Computed values

r²SCAN predicts that FeRu₂Nb in No. 123 has a lowest optical phonon frequency at Γ (imaginary shown as negative) of 137.0 cm^-1. PBEsol gives Ni₃PtZr₂Si₄ in No. 115 a lowest optical phonon frequency at Γ (imaginary shown as negative) of 92.48 cm^-1.